compound  space group  system  functional  remark  mean electron effective mass [electron masses]
Li2Sc2TeSe3  R3m  -  revPBE  -  1.78
α-HgI2  No. 137  2D sheet, 1L nanosheet  r2SCAN+D3(BJ)  -  0.46
In6Se3TeS2  Cm  -  PBE+D3(BJ)  -  0.09
Sr2HfZrO6  I4/m  -  DFT (PBEsol)  -  0.66
NbNO  C2/m  -  vdW-DF-cx  doubtful  1.15
monoclinic BiSbSe2Te  No. 12  -  PBEsol+D3  doubtful: the gap is so narrow that the bands may be inverted  0.10
orthorhombic BiK2SbF12  No. 65  -  DFT (PBE)  -  2.37
rhombohedral GeSb2Se4  No. 160  -  DFT-LDA  doubtful: the gap is so narrow that the bands may be inverted  0.12
rhombohedral Li4PCl  No. 166  -  DFT (PBEsol)  -  0.31
monoclinic PbSnCs2Cl3Br3  No. 6  -  SCAN  -  0.23
monoclinic AlInO3  No. 8  -  DFT-LDA  -  0.28
MoSSe  Cm  sheet, 1 layer  rev-vdW-DF2  -  0.60
orthorhombic As2S3  No. 62  -  GLLB-SC  -  0.38
BiSb3Se2Te4  -  2D sheet  DFT (PBE)  -  0.10
tetragonal Al3As2Sb  No. 119  -  PBEsol+D3(BJ)  -  0.33
ZrSn2S6  C2/m  sheet, 2 layers  rev-vdW-DF2  -  0.66